Calculated properties

KCuThS3 (Cmcm, orthorhombic) by r2SCAN meta-GGA => volume 25.1 Å³/atom
Mo3O(P2O7)2 (Pmmn, orthorhombic) by r2SCAN+U => largest atomic moment 1.69 μB, magnetisation 0.00 T, lead of parallel spins over the best other order -17 meV per magnetic atom
B2 MnZn by r2SCAN meta-GGA => net moment 0.00 μB/atom
Cd (P-3m1, trigonal) by r2SCAN meta-GGA => density 8.42 g/cm³, cohesive energy 1.06 eV/atom, states at Fermi level 0.314 per eV per atom; vs lab value: Cd (P63/mmc): cohesive energy 111.8 kJ/mol (atomization enthalpy at 298 K, not 0 K); Cd (γ): density 8650 kg/m³, or 8.65 g/cm³
MgZrN2 (R-3m, rhombohedral) by r2SCAN meta-GGA => density 5.20 g/cm³, cohesive energy 5.84 eV/atom
ordered Bi2Se1.5S1.5 (Pmc21, orthorhombic) by r2SCAN+D4 => energy of formation -0.43 eV/atom
TiCoSi (Pnma, orthorhombic) by DFT (PBE) => net moment 0.00 μB/atom
Rb2Ir2F13 (P-1, triclinic) by r2SCAN meta-GGA => density 4.72 g/cm³, energy above competing phases 15 meV/atom, cohesive energy 3.61 eV/atom, states at Fermi level 0.52 per eV per atom